Simulation summary

substitutional B on Si site 1 of plane 3, with 4 Si nearest neighbors, in sample 4 of an amorphous Co$_{0.50}$Si$_{0.50}$ contact to Si by r²SCAN (VASP, relaxed) -> dopant segregation energy referenced to the bulk -0.404 eV, n-SBH change 0.508 eV, excess volume introduced by the dopant -11.4 Å^3
Ga for Ge in the film (site 11, with 8 Ti and 1 Ge as neighbours) at a contact of amorphous Ti0.50Ge0.50 on Ge, sample 1 by r²SCAN (VASP, relaxed) -> dopant segregation energy referenced to the bulk 0.333 eV, n-SBH change 0.00319 eV, excess volume introduced by the dopant 0.300 Å^3